First-principles data

With r2SCAN+U+rVV10, we obtain for MnO2 (Pbcn) an E$_{form}$ of -1.83 eV atom⁻¹. Measurements on MnO2 (phase not stated) find a formation enthalpy of -520.1 kJ/mol (298 K).

Calculations on Os4 Sb1 (P2$_1$/m) (NSP calculation) with r2SCAN yield an E$_{form}$ of 0.15 eV atom⁻¹.